Compound, System, Functional, Wiberg bond index (WBI) for the Si-Si bond to the departing group, Intrinsic atomic orbital partial charge on the central silicon atom [e], IAO-derived partial atomic charge on the Si being displaced [e]
the third transition state in the aqueous cleavage of the Si-Si bond of SiF3-Si(OH)3 (a cluster model of silicon) by F⁻, "3 further explicit waters, etchant at 1 mol/L, associative path; at this point: Si-Si breaks", ωB97M-V/SMD//B3LYP-D4, 0.18, 1.97, 0.93